Compound; Symmetry; Case; Method; Result
ferroelectric LiNbO3; R3c; -1% biaxial strain in the (0001) plane; PET-OMat-S (machine-learned potential); "strain energy 1.335 meV atom⁻¹; average in-plane stress (σ_xx + σ_yy)/2 (tensile > 0) -2.020 GPa"
K2TlVSe4; I-42m; +2% uniaxial strain along [001]; PBEsol; "strain energy 1.953 meV atom⁻¹; uniaxial stress (tension positive) 1.050 GPa"
calcium oxide (CaO2); Immm; -2.25% biaxial strain in the (100) plane; PET-OMat-S (machine-learned potential); "strain energy 6.681 meV atom⁻¹; average in-plane stress (σ_xx + σ_yy)/2 (tensile > 0) -3.773 GPa"
francium cesium lead fluoride (FrCsPb2F6); Fm-3m; -1.6% biaxial strain in the (111) plane; r2SCAN; "strain energy 1.835 meV atom⁻¹; average in-plane stress (σ_xx + σ_yy)/2 (tensile > 0) -0.804 GPa"